Simulation summary

Within r2SCAN, an O atom (bonded to 2 In and 1 Ga; 2.64 Å from the defect) at an O vacancy (charge +2; the missing O was bonded to 2 In and 2 Ga; nearest metals Ga at 2.3 Å, Ga at 2.3 Å, In at 2.4 Å, In at 2.4 Å and In at 3.6 Å) in amorphous In-Ga oxide (In:Ga = 2:1) (remark: such values missed their lab check; a learned potential made the glass) is found to have a NQCC C_Q for ¹⁷O of 5.96 MHz and a η (EFG) of 0.27.